Computed values

At the r2SCAN+rVV10 level, ordered GeSe₀.₅S₁.₅ [Cm] shows a gap slope with pressure of -220 meV/GPa, a calculated gap slope with log volume of 2.51 eV, a calculated least direct gap slope with log volume of 1.32 eV and a hydrostatic bulk modulus of 11.4 GPa.
According to r2SCAN+rVV10 shifted to the HSE06 gap, GdHBrCl [P-6m2] has a refractive index at 589 nm (across c) of 2.04 and a refractive index at 589 nm (along c) of 1.95.
According to r2SCAN shifted to the HSE06 gap, Cs₃TiOF₅ [I4mm] has a refractive index at 589 nm (across c) of 1.55 and a refractive index at 589 nm (along c) of 1.65.
According to r²SCAN, BaSrNi₂P₂ [P-3m1] has a permittivity at 633 nm (ε1) of -1.0 and a permittivity at 633 nm (ε2) of 9.3.